First-principles data

| compound | case | theory | remark | integrated IR absorption intensity per cell, polarised along the surface normal [km/mol] |
|---|---|---|---|---|
| hydroxylated (-111) face of monoclinic-phase HfO2 with singly coordinated OH at 2.3 nm⁻² and bridging OH at 2.3 nm⁻² | band of the C-C stretch of CH2 bonded to C and Si (mixed with the C-C stretch of CH3 bonded to C; rock of CH3 bonded to C; the lower in wavenumber of 2 such; one mode per cell) at the reacting site after the step O-H* + Si(nPr)Cl3 → O-Si(nPr)Cl2* + HCl, 1.3 nm² cell | rev-vdW-DF2 | not checked against measurements; the product may have lower forms | 8.9 |
| Si(001)-(2×1) surface terminated with hydrogen except at the reaction site | band of the wag of BH2 bonded to two Si (one mode per cell) at the reacting site after the step B2H6(g) → BH3* + BH3(g) (at the two atoms of one dimer (bare Si and bare Si)), 2.4 nm² cell | r²SCAN+rVV10 | not checked against measurements; the product may have lower forms | 1.7 |
| α-cristobalite SiO2(101) with 4.9 single silanols per nm² | band of the antisymmetric C-H stretch of CH3 bonded to O (6 modes per cell) at the reacting site before the step O-Hf(OMe)3* → O-HfH(OMe)2* + H2C=O (earlier: Hf(OMe)4 monomer binds at O-H and loses OMe as MeOH), 1.6 nm² cell | rev-vdW-DF2 | not checked against measurements | 39 |
| hydroxyl-covered (0001) face of alpha-Al2O3 with 15.3 bridged OH groups/nm² | band of the Si-O stretch of O bonded to two Al and Si (one mode per cell) at the reacting site before the step O-H* + O-SiMe2(NMe2)* → (O)2SiMe2* + HNMe2 (earlier: SiMe2(NMe2)2 binds at O-H and loses NMe2 as HNMe2), 1.4 nm² cell | r²SCAN+rVV10 | not checked against measurements | 180 |
| β-Si3N4(0001) with NH2 and NH coverages of 6.0 and 6.0 nm⁻² | band of the Si-N stretch of NH2 bonded to Si (3 modes per cell) at the reacting site before the step N-H* + Si(nPr)Cl3 → N-Si(nPr)Cl2* + HCl, 1.5 nm² cell | rev-vdW-DF2 | not checked against measurements | 57 |
| (10-10) surface of AlN with one OH group bonded to each outermost aluminum and one hydrogen atom to each outermost nitrogen | band of the umbrella of CH3 bonded to Si (3 modes per cell) at the reacting site after the step O-H* + SiMe3(NMe2) → O-SiMe3* + HNMe2, 0.9 nm² cell | PBEsol | not checked against measurements; the product may have lower forms | 25 |
| uncovered (110) face of molybdenum | band of the antisymmetric deformation of CH3 bonded to Al (2 modes per cell) at the reacting site after the step AlHMe2 → AlMe2* + H*, 1.1 nm² cell | PBEsol | not checked against measurements; the product may have lower forms | 1.1 |
| pristine GaN(10-10) | band of the symmetric N-C stretch of CH3 bonded to N (4 modes per cell) at the reacting site after the step Hf(NMe2)4 → Hf(NMe2)3* + NMe2*, 1.0 nm² cell | PBEsol | not checked against measurements; the product may have lower forms | 47 |
| uncovered (0001) face of ruthenium | band of the rock of CH3 bonded to N (the 2nd highest in wavenumber of 3 such; one mode per cell) at the reacting site after the step SiMe3* → SiMe2* + Me* (earlier: SiMe3(NMe2) dissociates at its bond to NMe2), 1.0 nm² cell | r²SCAN+rVV10 | not checked against measurements; the product may have lower forms | 0.0 |
| amorphous InGaZnO4 with 6.9 OH per nm² | band of the Ga-O stretch of O bonded to Ga and Si (the higher in wavenumber of 2 such; one mode per cell) at the reacting site after the step O-H* + O-Si(SiCl3)Cl2* → (O)2Si(SiCl3)Cl* + HCl (earlier: Si2Cl6 binds at O-H and loses Cl as HCl; SiCl3 = trichlorosilyl), 1.2 nm² cell | r²SCAN+rVV10 | not checked against measurements; one small patch, and a learned potential made the glass; the product may have lower forms | 48 |
| otherwise H-covered 3C-SiC(001)-2×1 | band of the Si-H stretch of SiH bonded to two C and Si (one mode per cell) beside the reacting site before the step C2H2(g) → C2H2* (at the two atoms of one dimer (bare Si and bare Si)), 1.5 nm² cell | r²SCAN+rVV10 | not checked against measurements | 7.5 |
| Ge(111) with each topmost Ge atom capped by a single H | band of the torsion of CH3 bonded to N (mixed with the skeletal bend at Hf bonded to Ge and three N; Hf-N stretch of N bonded to two C and Hf; 5 modes per cell) at the reacting site after the step Ge-H* + Hf(NMe2)4 → Ge-Hf(NMe2)3* + HNMe2, 1.2 nm² cell | rev-vdW-DF2 | not checked against measurements; the product may have lower forms | 9.5 |